First-principles data

Q: What does HSE06 give for a Si atom (bonded to 4 O at 1.60 to 1.63 Å; 6.2 Å into the amorphous SiO2 from the interface) in a stack of model of the nitrided Si(110)–SiO₂ interface (remark: one small model of the interface)?
A: The IAO atomic charge of silicon in the electronic ground state is 1.85 e.